| Compound | System | Method | Ground-state Bader charge of P [e] | Defect-induced change in the Bader charge on phosphorus [e] |
|---|---|---|---|---|
| InP | Ga dopant on a P site, charge +4, atom: P with 4 In at 2.55 to 2.72 Å and 1 Ga at 2.70 Å, 2.7 Å from the defect | r2SCAN meta-GGA | -0.90 | -0.06 |